DFT results

Calculations on WTi3Si3Ge (space group Pm) (+2.4% biaxial strain in the (001) plane, other dimensions held) with r²SCAN yield a density of states within about 0.2 eV of the Fermi level of 0.518 states/eV per atom, an energy relative to the unstrained cell of 15.88 meV/atom and a mean in-plane stress, positive in tension of 6.501 GPa.
Calculations on cubic BiCaFeO6Sr (space group F-43m) (pressurized to 4 GPa) with GGA-PBEsol yield a density of states within about 0.2 eV of the Fermi level of 0.336 states/eV per atom, a spin polarisation near the Fermi level of -82.17 % and a largest spin moment on one atom of 2.208 μB.